{"formula": "subsurface interstitial H under the TiN(100) surface", "case": "1.4 H atoms/nm², most stable site up to 2.15 Å deep", "xc": "rev-vdW-DF2", "remark": "this method missed its lab check on pure metals; reference state: run without spin, though it may be magnetic", "energy referenced to hydrogen adsorbed on the surface [eV]": 1.74}
{"formula": "H absorbed interstitially just under the Al-terminated NiAl(100) surface", "case": "H in its lowest-energy position at depths up to 2.15 Å, 1.5 atoms nm⁻²", "xc": "RPBE on rescaled rev-vdW-DF2 geometries", "remark": "the same calculation in rev-vdW-DF2 missed its lab check on pure metals", "energy referenced to hydrogen adsorbed on the surface [eV]": 1.33}
{"formula": "subsurface interstitial H under the ferromagnetic Ni(100) surface", "case": "1.8 H atoms/nm², most stable site 2.15 to 4.3 Å deep", "xc": "RPBE on rescaled rev-vdW-DF2 geometries", "remark": "the same calculation in rev-vdW-DF2 missed its lab check on pure metals", "energy referenced to hydrogen adsorbed on the surface [eV]": 0.55}